Au on Si's site next to interstitial Cr in diamond cubic Si in Fd-3m (charge +1, spin 1, about C3v symmetry, nucleus: Si with 3 Si at 2.33 Å and 1 Au at 2.36 Å, 4.95 Å from the atom with the most spin) was studied in HSE06 (remark: may be spin-contaminated; the isotropic part lacks core polarization), where its ²⁹Si principal hyperfine coupling constant (smallest in magnitude) equals -0.38 MHz, its ²⁹Si principal hyperfine coupling constant (intermediate in magnitude) equals -0.38 MHz and its largest-magnitude principal value of the ²⁹Si hyperfine tensor equals 34.5 MHz.
Within DD-r2SCAN, Sb on N's site in wurtzite AlN in P63mc (net spin 3 μB at charge +3 and 2 μB at charge +2) (remark: the spin is unsure) is found to have a generalised configuration coordinate offset ΔQ between the +3 and +2 charge states of 1.54 amu^½ Å and a peak atomic displacement for the +3/+2 charge-state pair of 0.10 Å.
Within PBE0-D3(BJ)/SMD//B3LYP-D4 with no outer waters, the aqueous conversion of [Ce(C9H6NO)(H2O)6]²⁺ (square antiprismatic, doublet, ligand bound by 1 phenolic O and 1 ring N) to [Ce(C9H6NO)(H2O)8]²⁺ (tricapped trigonal prismatic, doublet, ligand bound by 1 phenolic O) (balanced by liquid water; ligand, in any protonation state: 8-hydroxyquinolinate) (remark: not checked against measurements) is found to have a standard Gibbs energy change (ΔG°, 25 °C) of 25.2 kJ/mol.
An O atom (bonded to 2 Ga and 1 Zn; 3.62 Å from the defect) at an O vacancy holding two H (charge +2; as one H on metal and a hydroxyl; the missing O was bonded to 2 Ga and 1 Zn; nearest metals Zn at 1.7 Å, Ga at 1.8 Å, Ga at 3.1 Å, Ga at 3.3 Å and Ga at 3.3 Å) in amorphous GaZnO_x (Ga/Zn = 2/1) was studied in HSE06 on r2SCAN geometries (remark: such values missed their lab check; a learned potential made the glass; includes a lasting rearrangement of the glass), where its C_Q(¹⁷O) equals 3.33 MHz.
The rearranged defect that started as Cl on the Ir site in Al3Ir in No. 194 was studied in r2SCAN (remark: the lattice has imaginary phonons in one or more functionals; a host atom left its site as it relaxed; may depend on the cell's size), where its point-defect relaxation volume from a 192-site supercell calculation equals 10.1 Å3, its minimum interatomic distance between the defect atom and Al equals 2.22 Å and its off-site displacement of Cl from its initial lattice site equals 1.28 Å.
A pair made of Zr-site Nb and Zr-site Y in monoclinic zirconia in No. 14 (charge +1, spin 1/2, about C1 symmetry, nucleus: Zr with 7 O at 2.07 to 2.19 Å, 2.19 Å from the atom with the most spin) was studied in r2SCAN on HSE06 geometries (remark: the isotropic part is numerically unsure by about 3 MHz; the isotropic part lacks core polarization; in a test radical the isotropic part was over 25% off the all-electron value), where its isotropic ⁹¹Zr HFCC equals 9.32 MHz.
Within HSE06, a pair made of Si-site Ge and Si-site Mg in alpha-quartz silica (most stable configuration of each charge state) (remark: depends on the cell's size; not checked against measurements) is found to have a relaxation volume ΔV_rel of the 0 charge state of 29.9 Å3, a slope of the defect formation energy versus biaxial strain in the (001) plane (tensile positive) for charge state 0 of -165 meV/%, a strain sensitivity of the defect formation energy under [100] uniaxial tensile stress, signed minimum over orientations (q = 0) of -128 meV/% and a dE_f/dε for uniaxial stress ∥ [100] (ε > 0 in tension, q = 0, max. over orientations) of -14 meV/%.
Within PBE0-D3(BJ)/SMD//B3LYP-D4, the aqueous cleavage of the Si-N bond of Si(OSiH3)(NH2)2-NHSiH3 (a cluster model of silicon oxynitride) by H3PO4 with H3O⁺ (3 further explicit waters, etchant at 1 mol/L, its parts already together, an alternative to the lowest path found, associative path) (remark: this method missed its lab check; ωB97M-V's Si-N barriers are far below those from measured etch rates) is found to have an overall free-energy barrier ΔG‡ (25 °C, largest climb from the reactants or any earlier minimum) of 42.5 kJ/mol.
the third transition state in the aqueous cleavage of the Zr-O bond of Zr(OH)3-OSi(OH)3 (a cluster model of a silicate of Zr) by H2O2 (keeping its O-O bond) (3 further explicit waters, etchant at 1 mol/L, a path on which the metal first binds the new group; at this point: 2 H transfers) was studied in B3LYP-D4/C-PCM, where its Zr–O distance to the leaving group equals 2.055 Å and its magnitude of the imaginary wavenumber equals 524 1/cm.
Si-site Bi in trinickel silicide in No. 221 was studied in r2SCAN (remark: not checked against measurements), where its Bi impurity formation energy, referenced to bulk Bi and bulk Si equals 3.46 eV.
the aqueous conversion of [Pb(C2H3O2)(OH)(H2O)] (roughly seesaw, singlet, ligand bound by 2 carboxyl O) to [Pb(C2H3O2)(OH)(H2O)2] (square pyramidal, singlet, ligand bound by 2 carboxyl O) (balanced by liquid water; ligand, in any protonation state: acetate) was studied in LC-ωPBE-D3(BJ)/SMD//B3LYP-D4 with no outer waters (remark: not checked against measurements), where its standard Gibbs energy change (ΔG°, 25 °C) equals 11.7 kJ/mol.
the elementary step CH3CH2CH3* → CH3CHCH3* + H* on the Al/Cu-terminated η2-CuAl(001) surface, with cell axes ordered b < c < a was studied in RPBE//rev-vdW-DF2 (remark: the reactant is unbound in this method, so this means little), where its E_TS − E_IS, with the adsorbed reactant as initial state equals 1.56 eV.
An atomic C adsorbate on the (111)-oriented surface of cobalt in No. 225 (unreconstructed, B step (close-packed, triangular microfacet), vicinal (332), terrace width 11.3 Å, 1 C per 7.3 Å of step, C at the step bonded to 1 terrace, 1 step-edge and 2 step-foot Co) was studied in PBEsol (remark: converged only to about 0.04 eV), where its work function change relative to the clean surface equals 0.09 eV.
A pair of boron and hydrogen interstitials in molybdenum in No. 229 (108-atom host supercell) was studied in r2SCAN (remark: not checked against measurements), where its binding energy E_b in the most energetically favorable arrangement identified (positive values indicate attraction) equals 0.082 eV.
Ga-site Re in β-gallium oxide in No. 12 (charge +1, spin 3/2, on the Ga site with 6 O at a mean 2.00 Å, about Cs symmetry, nucleus: Ga with 4 O at 1.82 to 1.89 Å, 3.37 Å from the atom with the most spin) was studied in PBEsol on HSE06 geometries (remark: the isotropic part lacks core polarization), where its isotropic hyperfine parameter a(⁶⁹Ga) equals 21.4 MHz and its axial hyperfine coupling constant b of ⁶⁹Ga (with A∥ = a + 2b) equals 1.17 MHz.
a Ga-site vacancy with 3 H atoms added, near the interface of Al2O3 on (0001) GaN (0.8 Å into the GaN from its (0001) gallium-face interface with Al2O3 (interface 1)) was studied in HSE06 (remark: one site in one model; the defect moves or rebonds away from this site; its depth differs with its charge; this method missed its lab check), where its isotropic 14N hyperfine splitting constant of the atom bearing the most spin density, in the +5 charge state equals 18.0 MHz.
the gas-phase oxidative addition Ir(C2H4)Cp + HBr → IrH(C2H4)CpBr was studied in ωB97X-D3(BJ), where its Ir Hirshfeld charge (first reactant) equals 0.16 e, its length of the bromine–hydrogen bond that reacts in the second reactant equals 1.42 Å, its Br-H Mayer BO (reacting bond, reactant 2) equals 0.99 and its Hirshfeld charge on Br in the second reactant equals -0.10 e.
A pair made of O-site N and a missing Al atom in theta-alumina (charge +1, spin 1/2, on the Al site with 4 O at a mean 1.77 Å and the O site with 3 Al at a mean 1.83 Å, about C1 symmetry, nucleus: Al with 6 O at 1.83 to 2.00 Å, 2.7 Å from the atom with the most spin) was studied in HSE06, where its quadrupole coupling constant C_Q(²⁷Al) equals 3.86 MHz, its asymmetry parameter η equals 0.71, its spin density integrated over the atom's Voronoi cell equals 0.015 electrons, its local s-channel spin population (PAW-sphere projection) equals 0.004 electrons, its p contribution to the site's PAW-sphere spin magnetisation equals 0.006 electrons and its d contribution to the site's PAW-sphere spin magnetisation equals 0.003 electrons.
Within r2SCAN, an O atom (bonded to 2 In and 2 Zn; 3.20 Å from the defect) at an O vacancy (charge +2; the missing O was bonded to 1 Ga and 3 Zn; nearest metals Zn at 1.7 Å, Ga at 2.3 Å, Ga at 2.6 Å, Zn at 2.8 Å and Zn at 2.8 Å) in amorphous oxide with a metal composition of In:Ga:Zn = 1:3:6 (remark: not checked against measurements; a learned potential made the glass; includes a lasting rearrangement of the glass; without the cell's charged background, about 0.2 eV higher per unit of positive charge; with the core hole its sign may differ) is found to have an initial-state O 1s core-level binding energy shift relative to the O average in the defect-free film of 0.01 eV and a defect-induced initial-state shift in the O 1s binding energy of the same atom of -0.20 eV.
A Zn atom (bonded to 4 O at 1.90 to 1.99 Å) in amorphous InZnO_x (In/Zn = 2/1) (quenched sample no. 7, free of defects) was studied in HSE06 on r2SCAN geometries (remark: such values missed their lab check; a learned potential made the glass), where its ⁶⁷Zn NMR quadrupolar coupling parameter C_Q equals 19.7 MHz.
Within RPBE//rev-vdW-DF2, CH3CH2OH(ad) → CH3CH2O(ad) + H(ad) on EtCp/Ir(111) (EtCp precoverage 1.9 × 10¹⁴ cm⁻²) (supercell area of 1.61 nm²) (remark: it binds differently on the clean surface; the clean surface's cell may differ in width) is found to have a coverage-induced shift of the transition-state energy from its clean-surface value, both relative to the gas phase of 0.25 eV.
Within r2SCAN+rVV10//rev-vdW-DF2, the SiF2CH3* → SiFCH3* + F* elementary reaction on Si-terminated ZrSi2 ((021) facet, axes c < a < b) (remark: not checked against measurements) is found to have a ΔE_rxn (species adsorbed separately) of 0.07 eV.
magnesium and zirconium co-doped AlN, rocksalt phase, at 25% and 25% of the cation sites, respectively (zero pressure, one Al24Mg12Zr12N48 SQS) was studied in HSE06 on r2SCAN+rVV10 geometries (remark: not checked against measurements), where its valence-band maximum relative to that of the wurtzite phase, aligned at the anions equals 0.48 eV and its conduction band minimum relative to that of the wurtzite phase, anion-aligned equals -0.81 eV.
an interstitial O2 molecule in 2:1:2 amorphous In-Ga-Zn oxide (ratio In:Ga:Zn) (E_F = E_C, O2 gas reference) was studied in HISS (remark: a learned potential made the glass; not checked against measurements, and a related check on crystals missed; without dispersion), where its SD of E_f over sites next to voids (q = -2) equals 0.42 eV.
The recoil ejection of HfCl3 from the surface of initially bare monoclinic HfO2(-111), then modified (O replaced by 2 Cl: 5.3 per nm²) (kick along the outward normal to the group HfCl3 as a whole, which has 3 Hf-Cl bonds to the surface and whose Hf lies 1.59 Å below the highest atom, 1.31 nm² cell at 0 K) was studied in r2SCAN molecular dynamics (remark: not checked against measurements; may be off, as the trajectory didn't conserve energy well), where its outward translational energy of desorbed HfCl4 (estimated, 1.694 eV recoil) equals 0.05 eV.
An ordered monolayer of the phosphonic acid C8H19O3P (R-PO(OH)2 → RPO3H* + ½ H2, R = octyl) on clean Rh(111) single-crystal surface (3.22 molecules/nm², 1 per cell) was studied in rev-vdW-DF2 (remark: this kind of calculation missed its lab check; such tilts were far too large), where its off-normal tilt of the molecular chains equals 54 degrees.
The band of the bend of CH bonded to two C and Cu (the 8th highest in wavenumber of 8 such; one mode per cell) at the reacting site after the step RuCp2 → Ru(C5H5)* + C5H5* on bare Cu(111) (0.9 nm² cell) was studied in rev-vdW-DF2 (remark: such values missed their lab check in r2SCAN+rVV10; the product may have lower forms), where its harmonic vibrational frequency equals 679 1/cm.
A pair made of O-site N and O-site N in zircon-type hafnium silicate (charge +1, spin 1/2, about C1 symmetry, nucleus: Hf with 7 O at 2.09 to 2.28 Å and 1 N at 2.39 Å, 3.27 Å from the atom with the most spin) was studied in DD-PBE0 on HSE06 geometries (remark: a lower, rearranged state exists), where its spin density integrated over the atom's Voronoi cell equals 0.027 electrons.
An Au interstitial defect in wurtzite gallium nitride in No. 186 (charge +2, spin 1/2, about Cs symmetry, nucleus: N with 4 Ga at 1.92 to 1.95 Å, 2.91 Å from the atom with the most spin, mean of 2 alike) was studied in HSE06, where its ¹⁴N isotropic hyperfine coupling constant equals 3.82 MHz, its ¹⁴N anisotropic hyperfine constant b (A∥ = a + 2b) equals 1.79 MHz, its spin density integrated over the atom's Voronoi cell equals 0.031 electrons, its local s-channel spin population (PAW-sphere projection) equals 0.002 electrons and its p contribution to the site's PAW-sphere spin magnetisation equals 0.022 electrons.
The reaction Zr* + 4 F* + 2 CH3SH(g) → Zr vacancy + ZrF2(SCH3)2(g) + 2 HF(g) at a top Zr atom (originally bonded to 6 F; already out on the surface, 6.4 Å from its lattice site) on F-covered monoclinic ZrO2(-111), 18.0 F atoms/nm² (1.33 nm² cell of a rebuilt version of the surface) was studied in ωB97M-V//r2SCAN+rVV10 (remark: r2SCAN+rVV10 missed its lab check on which materials etch; the surface has many rebuilt forms, and lower ones may exist; the surface is metastable, as it has a lower form), where its overall ΔE per removed atom equals 4.49 eV.
the gas-phase dissociative ionization e⁻ + Ga(OH)(Me-amd)2 → Ga(OH)(Me-amd)⁺ + Me-amd + 2 e⁻ (Me-amd: N,N'-dimethylacetamidinato) was studied in ωB97M-V//ωB97X-D3(BJ) (remark: not checked against measurements), where its 0 K thermochemical threshold energy equals 9.42 eV.
Within ωB97M-V//r2SCAN+rVV10, MoO2Cl2 adsorbed on hydroxylated tetragonal SrTiO3(001), SrO-terminated, with 3.3 OH bridging two Sr and 3.3 lattice OH per nm² (intact molecule, surface coverage 0.83 nm^-2) (remark: not checked against measurements; the real surface's reconstruction is left out; the surface is metastable, as it has a lower form; at best metastable, as a reacted form is lower in r2SCAN+rVV10) is found to have an adsorbate binding energy E_b (more negative = stronger binding) of -3.36 eV.